We ran optB88-vdW on rev-vdW-DF2 geometries on an ordered monolayer of the carboxylic acid C7H6O2 (R-COOH → RCOO* + ½ H2, R = phenyl) on bare Cu(100) (4.51 molecules per nm², 2 per cell) (remark: not checked against measurements) and found that its SAM formation energy per molecule vs the unfunctionalized surface and gas-phase precursor (negative if exothermic) is -1.49 eV. When an ordered monolayer of the phosphonic acid C12H27O3P (R-PO(OH)2 → RPO3* + H2, R = dodecyl) on bare Au(111) (4.58 molecules per nm², 1 per cell) is calculated with r2SCAN+rVV10 on rev-vdW-DF2 geometries (remark: not checked against measurements; without the herringbone reconstruction), the SAM formation energy per molecule vs the unfunctionalized surface and gas-phase precursor (negative if exothermic) is 0.26 eV and the work function of the surface without the monolayer is 5.25 eV. We ran optB88-vdW on rev-vdW-DF2 geometries on an ordered monolayer of the sulfonic acid C8H18O3S (R-SO3H → RSO3* + H*, R = octyl, H* on a surface anion) on bare monoclinic WO3(001) (3.69 molecules per nm², 2 per cell) (remark: not checked against measurements) and found that its SAM formation energy per molecule vs the unfunctionalized surface and gas-phase precursor (negative if exothermic) is -2.26 eV. We ran r2SCAN+rVV10 on rev-vdW-DF2 geometries on an ordered monolayer of the alkyne C20H38 (Si-H* + R-C≡CH → Si-CH=CHR*, R = octadecyl) on Si(111), with one H on each top Si atom (3.13 molecules per nm², 2 per cell) (remark: not checked against measurements) and found that its SAM formation energy per molecule vs the unfunctionalized surface and gas-phase precursor (negative if exothermic) is -3.50 eV. We ran optB88-vdW on rev-vdW-DF2 geometries on an ordered monolayer of the alcohol C4H10O (R-OH → RO* + H*, R = butyl, H* on a surface anion) on bare monoclinic HfO2(001) (3.79 molecules per nm², 1 per cell) (remark: not checked against measurements) and found that its SAM formation energy per molecule vs the unfunctionalized surface and gas-phase precursor (negative if exothermic) is -2.54 eV. When an ordered monolayer of the sulfonic acid C12H26O3S (R-SO3H → RSO3* + ½ H2, R = dodecyl) on bare Mo(110) (3.58 molecules per nm², 1 per cell) is calculated with r2SCAN+rVV10 on rev-vdW-DF2 geometries (remark: not checked against measurements), the SAM formation energy per molecule vs the unfunctionalized surface and gas-phase precursor (negative if exothermic) is -3.61 eV and the work function of the surface without the monolayer is 4.76 eV. When an ordered monolayer of the silanetriol C4H12O3Si (O-H* + R-Si(OH)3 → O-Si(OH)2R* + H2O, R = butyl) on low-cristobalite SiO₂(101) with single (non-geminal) silanols at an areal density of 4.9 nm⁻² (2.45 molecules per nm², 1 per cell) is calculated with r2SCAN+rVV10 on rev-vdW-DF2 geometries (remark: not checked against measurements; the silanes aren't cross-linked), the SAM formation energy per molecule vs the unfunctionalized surface and gas-phase precursor (negative if exothermic) is -1.12 eV. When an ordered monolayer of the sulfonic acid C18H38O3S (R-SO3H → RSO3* + H*, R = octadecyl, H* on a surface anion) on clean anatase TiO₂(101) surface (3.45 molecules per nm², 2 per cell) is calculated with r2SCAN+rVV10 on rev-vdW-DF2 geometries (remark: not checked against measurements), the SAM formation energy per molecule vs the unfunctionalized surface and gas-phase precursor (negative if exothermic) is -3.38 eV. When an ordered monolayer of the thiol C2H6S (R-SH → RS* + ½ H2, R = ethyl) on Ru(0001) (clean surface) (5.29 molecules per nm², 1 per cell) is calculated with rev-vdW-DF2 (remark: not checked against measurements), the SAM formation energy per molecule vs the unfunctionalized surface and gas-phase precursor (negative if exothermic) is -2.25 eV, the monolayer formation energy per unit area from the uncoated surface and the gas (negative if favourable) is -11.9 eV/nm² and the work function of the surface without the monolayer is 5.33 eV. When an ordered monolayer of the carboxylic acid C3H6O2 (R-COOH → RCOO* + H*, R = ethyl, H* on a surface anion) on clean Cu₂O(111) surface (3.23 molecules per nm², 1 per cell) is calculated with BEEF-vdW on rev-vdW-DF2 geometries (remark: not checked against measurements; a non-stoichiometric surface may be more stable; protons moved, so the layer isn't quite the equation's product; includes a rearrangement of the surface), the SAM formation energy per molecule vs the unfunctionalized surface and gas-phase precursor (negative if exothermic) is -1.41 eV. When an ordered monolayer of the carboxylic acid C12H24O3 (R-COOH → RCOO* + H*, R = 11-hydroxyundecyl, H* on a surface anion) on bare α-Al2O3(0001) (2.56 molecules per nm², 1 per cell) is calculated with rev-vdW-DF2 (remark: not checked against measurements), the SAM formation energy per molecule vs the unfunctionalized surface and gas-phase precursor (negative if exothermic) is -3.09 eV and the monolayer formation energy per unit area from the uncoated surface and the gas (negative if favourable) is -7.9 eV/nm². When an ordered monolayer of the thiol C6H6S (R-SH → RS* + ½ H2, R = phenyl) on bare Pt(111) (4.28 molecules per nm², 2 per cell) is calculated with optB88-vdW on rev-vdW-DF2 geometries (remark: not checked against measurements), the SAM formation energy per molecule vs the unfunctionalized surface and gas-phase precursor (negative if exothermic) is -1.68 eV. We ran rev-vdW-DF2 on an ordered monolayer of the thiol C2H6S (R-SH → RS* + ½ H2, R = ethyl) on clean TiN(100) surface (4.48 molecules per nm², 2 per cell) (remark: not checked against measurements) and found that its SAM formation energy per molecule vs the unfunctionalized surface and gas-phase precursor (negative if exothermic) is -1.25 eV, its monolayer formation energy per unit area from the uncoated surface and the gas (negative if favourable) is -5.6 eV/nm² and its work function of the surface without the monolayer is 3.18 eV. We ran rev-vdW-DF2 on an ordered monolayer of the thiol C10H5F17S (R-SH → RS* + ½ H2, R = 1H,1H,2H,2H-perfluorodecyl) on Ag(111) (clean surface) (2.32 molecules per nm², 1 per cell) (remark: not checked against measurements; without the metal adatoms that real thiolates bind) and found that its SAM formation energy per molecule vs the unfunctionalized surface and gas-phase precursor (negative if exothermic) is -1.38 eV and its monolayer formation energy per unit area from the uncoated surface and the gas (negative if favourable) is -3.2 eV/nm². When an ordered monolayer of the carboxylic acid C12H24O2 (R-COOH → RCOO* + ½ H2, R = undecyl) on W(110) (clean surface) (3.54 molecules per nm², 1 per cell) is calculated with optB88-vdW on rev-vdW-DF2 geometries (remark: not checked against measurements; a carboxylate has bent over, and binds through its carbon too), the SAM formation energy per molecule vs the unfunctionalized surface and gas-phase precursor (negative if exothermic) is -3.51 eV. When an ordered monolayer of the alkyne C14H26 (R-C≡CH → RCC* + ½ H2, R = dodecyl) on Co(0001) (clean surface) (3.81 molecules per nm², 1 per cell) is calculated with optB88-vdW on rev-vdW-DF2 geometries (remark: not checked against measurements), the SAM formation energy per molecule vs the unfunctionalized surface and gas-phase precursor (negative if exothermic) is -3.19 eV. When an ordered monolayer of the silanetriol C12H28O3Si (O-H* + R-Si(OH)3 → O-Si(OH)2R* + H2O, R = dodecyl) on (0001)-oriented β-Si₃N₄ functionalized with OH (6.0 nm⁻²) and NH (6.0 nm⁻²) (4 molecules per nm², 2 per cell) is calculated with BEEF-vdW on rev-vdW-DF2 geometries (remark: not checked against measurements; the silanes aren't cross-linked), the SAM formation energy per molecule vs the unfunctionalized surface and gas-phase precursor (negative if exothermic) is -0.87 eV. We ran rev-vdW-DF2 on an ordered monolayer of the carboxylic acid C9H18O2 (R-COOH → RCOO* + ½ H2, R = octyl) on Ta(110) (clean surface) (5.21 molecules per nm², 2 per cell) (remark: not checked against measurements; a carboxylate has bent over, and binds through its carbon too) and found that its SAM formation energy per molecule vs the unfunctionalized surface and gas-phase precursor (negative if exothermic) is -3.47 eV and its monolayer formation energy per unit area from the uncoated surface and the gas (negative if favourable) is -18.1 eV/nm².